formula, space group, case, method, remark, result
orthorhombic Fe₆Mn₃Si₂Ge, Immm, -, PBEsol, -, "E_mix (ref. MnFe₂Si and MnFe₂Ge, both Fm3̄m) 0.407 meV atom⁻¹; Voigt-Reuss-Hill Poisson ratio ν_VRH 0.365; vL (polycrystal) 6.645 km/s; polycrystalline shear wave velocity 3.065 km/s; Debye temperature ΘD from the average sound velocity 466.6 K"
trigonal Pt₂ZrS₃Se₃, P3m1, "substitutional Cl impurity at the Se site (ClSe) (site 2 of 3), site fraction 1/12", LDA, doubtful: it includes the strain energy of another functional's geometry, substitutional energy 0.43 eV
Ta3W2Mo2, P-1, -, EAM (force field), -, Hill shear modulus 103.8 GPa; polycrystalline Young's modulus (Hill) 272.7 GPa; Voigt-Reuss-Hill Poisson ratio ν_VRH 0.314; vL (polycrystal) 4.931 km/s; polycrystalline shear wave velocity 2.567 km/s; Debye temperature ΘD from the average sound velocity 335.2 K
triclinic Pb₇Se₆Te, P1̄, "neutral Se vacancy (VSe) (site 2 of 3), 28-site supercell", AM05, -, theoretical width of the largest electronic gap close to EF 0.337 eV; theoretical electronic gap between occupied and empty levels 0.337 eV